DFT results

LaInAlSn in Pmmm was studied in HSE06 (remark: doubtful), where its DOS within ~0.2 eV of E$_{F}$ equals 0.524 states/eV per atom and its mean magnitude of the group velocity on the Fermi surface equals 5.853 10⁵ m/s.
Hg$_{3}$KNa$_{2}$PSb in R3m (cell parameters taken from KNa$_{2}$Au$_{3}$SbP) was studied in PBEsol, where its softest optical mode frequency at q = 0 (negative if unstable) equals -73.92 cm⁻¹.
BeCd3Se2Te2 in Cmm2 was studied in PBEsol (remark: doubtful), where its average high-frequency dielectric constant equals 8.280 and its orientationally averaged refractive index in the long-wavelength limit equals 2.878.
Within r²SCAN+D3(BJ), S$_{2}$Se$_{4}$Zr$_{3}$ in P$\bar{3}$m1 (under biaxial strain of +2% in the (0001) plane) (remark: without LO-TO splitting) is found to have a highest phonon wavenumber at q = 0 (without LO–TO splitting) of 312 cm⁻¹.
Ba$_{2}$CuPdSn$_{6}$ in Amm2 was studied in HSE06, where its cell volume per atom equals 27.1 Å3/atom.
Within MACE-MPA-0 (machine-learned potential), GaIn$_{2}$NSb$_{2}$ in P3m1 is found to have a heat of formation of 0.16 eV atom⁻¹.
Mg2Cu3Ge in R-3m was studied in r2SCAN, where its resistivity ρ at 300 K equals 8.2 uOhm cm.
TiSnO4 in I41md was studied in PET-MAD-S 1.6 (machine-learned potential), where its cell volume per atom equals 11.3 Å3/atom.
Within HSE06, MnAlSn in Pnma (-0.8% biaxial strain in the (001) plane) is found to have a distance from Mn to its farthest first-shell neighbor of 3.236 angstrom and a lattice strain Δd/d$_{0}$ of the (001) planes of 0.871 %.
CrMo$_{2}$Na$_{3}$O$_{6}$ in C2/m was studied in HSE06 (remark: not the ground state), where its calculated band-gap energy equals 0.96 eV.
MoPt$_{2}$Zr$_{3}$ in P4/mmm was studied in r2SCAN, where its density equals 11.35 g/cm^3, its ⟨d$_{NN}$⟩ equals 2.864 angstrom, its unit cell dimension a equals 3.412 angstrom, its unit-cell edge length c equals 9.552 angstrom and its average Pt-site bond length (14 nearest neighbors) equals 3.083 angstrom.
BePbSb2 in I-42d (+2% biaxial strain in the (100) plane, other dimensions held) was studied in r2SCAN, where its ⟨d$_{NN}$⟩ equals 2.614 angstrom, its shortest bond length from Sb to its first coordination sphere equals 2.502 angstrom and its distance from Sb to its farthest first-shell neighbor equals 2.504 angstrom.
Within G0W0+BSE, R-Nb$_{2}$O$_{5}$ (+2% uniaxial strain parallel to [010]) is found to have an E$_{B}$ of the lowest-lying direct exciton of 1.063 eV and a refractive index n at 589 nm with electron-hole interaction of 2.260. In the lab, unstrained Nb2O5 (B, C2/c) shows a refractive index of 2.64 (at 632.8 nm).
InBiO4 in Cmmm was studied in PBEsol, where its cell volume per atom equals 13.4 Å3/atom.
AgBaIn$_{2}$Zn in I4mm was studied in PBEsol, where its heat of formation equals -0.33 eV atom⁻¹.
CsF$_{2}$H in R$\bar{3}$m was studied in r2SCAN, where its electron effective mass equals 0.58 m0.